- ordered Al0.5Ga0.5P (P4/mmm, #123), neutral P interstitial (P_{i}), 32-atom cell, from the pure elements: DFT (PBE) (remark: doubtful: it includes the strain energy of another functional's geometry) energy of formation 1.67 eV
- AlB2-type NbB2, Ti atom occupying a Nb lattice site (Ti_{Nb}), 1 in 8: r2SCAN meta-GGA substitution energy -1.22 eV